lanthanum yttrium scandium antimonide LaYSc2Sb2 (space group Imma) by BEEF-vdW => electronic DOS in a window of about ±0.4 eV centered on the Fermi energy 1.063 states/eV per atom, formation energy referenced to the P4/nmm phases of YScSb and LaScSb 16.90 meV/atom
intermetallic MgSc3Ru2 (space group P4/mmm) by PET-OMat-S (machine-learned potential) => enthalpy of formation -0.5 eV/atom
intermetallic HfZrRu2Bi2 (space group P-4m2) by hybrid DFT (HSE06) => lowest zone-center optical phonon frequency (negative if imaginary) 65.89 cm^-1
Ti5VCN5 (space group P3m1) by DFT (r2SCAN) => density 5.460 g cm⁻³, mean nearest-neighbour (NN) spacing 2.103 Å, length of lattice vector a 2.991 Å, lattice constant c 14.62 Å, average distance from the V site to its 6 nearest neighbors 2.086 Å
CsRbH2S2 (space group Pm), +1.5% biaxial strain in the (100) plane by HISS => lowest zone-center optical phonon frequency (negative if imaginary) 33.40 cm^-1
radium strontium bromide RaSrBr4 (space group R-3m) by DFT (PBEsol) => directional harmonic mean hole mass ⟨1/m_h*⟩⁻¹ 0.983 m₀, isotropic shear modulus μ (Hill approximation) 9.56 GPa, modulus of elasticity (Hill average) 25.82 GPa, single-crystal elastic constant C11 39.92 GPa, single-crystal elastic constant C12 22.26 GPa
BeCd4SeTe4 (space group Imm2) by PET-OMat-S (machine-learned potential) => lowest zone-center optical phonon frequency (negative if imaginary) 28.48 cm^-1
AlBN2 (space group P-4m2), +1.5% shear strain between [100] and [001] by HSE06+BSE => BSE refractive index at 589 nm 2.219
rhodium copper arsenide RhCuAs (space group F-43m) by vdW-DF3-opt1 => single-crystal elastic constant C44 37.03 GPa, polycrystalline Poisson's ratio ν (Hill average) 0.438, longitudinal sound speed in the polycrystalline material 4.594 km s⁻¹, transverse sound velocity v_t of the polycrystalline aggregate 1.525 km s⁻¹, Debye temperature from elastic constants 208.1 K
V4I3Br5 (space group Cm) by BEEF-vdW (remark: not the ground state) => enthalpy of formation -0.9 eV/atom
magnesium palladium silicide Mg2Pd3Si (space group R-3m) by SevenNet-l3i5 (machine-learned potential) => V/N 16 A^3/atom
YGe2NbO8 (space group I-4) by hybrid DFT (HSE06) => V/N 11 A^3/atom